Calculations on Bi replacing Sn in Ba1 F6 Sn1 in R-3, #148 (sublattice concentration 1/4) with SevenNet-l3i5+D3(BJ) (machine-learned potential) (remark: doubtful: it relaxed to a cell whose proportions differ from the given one's by over 8%) yield an energy of substitution of 2.37 eV.
With PBE+D3(BJ), we obtain for N replacing S in Nb1 S2 Se2 Sn1 in P2/m, #10 (sublattice concentration 1/8) an energy of substitution of 1.29 eV.
With PET-OMat-S (machine-learned potential), we obtain for Mg replacing Al in ordered InGa0.5Al0.5O3 in R3, #146 (sublattice concentration 1/4) an energy of substitution of 2.05 eV.
With MACE-MPA-0 (machine-learned potential), we obtain for Hg substituting for Li in NaLiNb2O6 in R3 (1 in 4) an energy of substitution of 3.86 eV.
Calculations on P replacing O (1-fold site) in ordered Zn2Sn0.5Si0.5O4 in F-43m, #216 (sublattice concentration 1/32) with DFT-PBEsol yield an energy of substitution of 5.34 eV.
With RPBE, we obtain for Si replacing Al (site 2 of 4) in Al4 C5 Hf1 Zr1 in Cm, #8 (sublattice concentration 1/12) (remark: doubtful: it includes the strain energy of another functional's geometry) an energy of substitution of -0.91 eV.
With PET-OMat-S (machine-learned potential), we obtain for P substituting for Sb in Na3SbO4 in P-43n (1 in 4) an energy of substitution of -4.51 eV.
With DFT-PBEsol, we obtain for In replacing Si (site 3 of 3) in Ba1 Si2 in Pnma, #62 (sublattice concentration 1/16) an energy of substitution of 0.67 eV.
With DFT-PBEsol, we obtain for W replacing Hf in C1 Hf1 N1 Ti3 in Amm2, #38 (sublattice concentration 1/4) an energy of substitution of 0.55 eV.
Calculations on S replacing Ge (next to 3 Ge and 1 Si) in ordered Si0.5Ge0.5 in P2_1/m, #11 (-1.2% (001) biaxial strain ({110} of the parent cubic lattice), 1 out of 16 replaced) with DFT-PBE yield an energy of substitution of 1.09 eV.
Calculations on Zn replacing Cd (site 6 of 6) in Cd3 S1 Se1 Te1 in P3m1, #156 (sublattice concentration 1/18) with DFT-PBEsol yield an energy of substitution of 0.07 eV.
Calculations on F replacing O (site 2 of 6) in ordered Mg0.125Cd0.125Zn0.75O in Cm, #8 (sublattice concentration 1/16) with SevenNet-0 (machine-learned potential) yield an energy of substitution of -0.19 eV.
Calculations on Ge replacing Al in Al1 Ga1 N1 P1 in R3m, #160 (sublattice concentration 1/7) with DFT-PBEsol yield an energy of substitution of 1.20 eV.
Calculations on Sn replacing Sb in Sb2 Ti1 in I4/mcm, #140 (sublattice concentration 1/16) with DFT-PBEsol yield an energy of substitution of 0.15 eV.
With DFT-PBEsol, we obtain for Sb replacing Se in Ba1 Ni1 Se2 in R-3m, #166 (sublattice concentration 1/16) an energy of substitution of 0.99 eV.
Calculations on C substituting for Se in PdTeSe in P3m1 (1 in 9) with DFT-PBEsol yield an energy of substitution of 4.62 eV.